Computed values

r2SCAN+rVV10 gives the reaction Na-O + NH3 → Na-NH2 + H-O of one molecule with one Na-O bond in amorphous Na$_{2}$Si$_{2}$O$_{5}$ network (saddle-point configuration, typical Na–O bond 2.33 Å, attacked Na with 5 O, leaving O bonded to 1 Si and 3 Na, angles to the bond 94°, 101° and 113°) (remark: a learned potential made the glass; other bonds change too; the attacked bond doesn't fully break) a partial charge of the attacked sodium from Bader analysis of 0.85 e, a Bader charge of the leaving oxygen of -1.49 e, an atoms-in-molecules (AIM) net charge of the molecule's nitrogen of -1.39 e and a partial charge (Bader) on the transferred H of 0.64 e.